crystal  system  theory  remark  result
thermal ALD of Ru on Ru(0001) from Ru(C6H6)(tmm), then O3  doses: 10 Pa for 2 s then 100 Pa for 10 s, with 5 s purges, tmm: trimethylenemethane  a mean-field microkinetic model on rev-vdW-DF2 (worse than guessing on published processes)  this model missed its lab check; the model has no sink for the precursor's carbon, so any that stays limits growth; no growth of Ru, with solid RuO2 favoured; that may be false, as this functional puts deposition too far uphill; not yet steady  net Ru growth per cycle (200 °C) 0.0077 atoms/nm²
thermal ALD of RuSi on Ru/Si-terminated CsCl-type RuSi(110) from Ru(tmm)(CO)3, then SiH3Cl  doses: 10 Pa for 2 s then 100 Pa for 10 s, with 5 s purges, tmm: trimethylenemethane  a mean-field microkinetic model on optB88-vdW//rev-vdW-DF2 (worse than guessing on published processes)  this model missed its lab check; the model has no sink for the precursor's carbon, so any that stays limits growth; saturation is unsure, as dense layers rebuild the surface; no growth of RuSi, with solid C favoured; that may be false, as this functional puts deposition too far uphill  net Ru growth per cycle (200 °C) 0.00 atoms/nm²; net Si growth per cycle (200 °C) 0.00 atoms/nm²